Calculated properties

Task: estimate the rVV10 result for hcp Sc (+1.5% equibiaxial strain in (10-10)).
Answer: electronic density of states near the Fermi level (within about 0.2 eV) 2.118 states/eV per atom and mean magnitude of the group velocity on the Fermi surface 2.195 10⁵ m/s

Q: What does DFT-LDA give for HfVN2 (space group P-6m2)?
A: The electronic density of states near the Fermi level (within about 0.2 eV) is 0.432 states/eV per atom and the mean magnitude of the group velocity on the Fermi surface is 3.336 10⁵ m/s.

Q: What does GGA-PBEsol give for Mg3Cu2O5 (space group R-3m)?
A: The electronic density of states near the Fermi level (within about 0.2 eV) is 0.701 states/eV per atom, the spin polarisation near the Fermi level is -99.93 % and the largest local spin magnetic moment μ_spin is 0.601 μB.

Q: What does GGA-PBEsol give for LiPbAlBi2 (space group Pmmm)?
A: The electronic density of states near the Fermi level (within about 0.2 eV) is 0.518 states/eV per atom.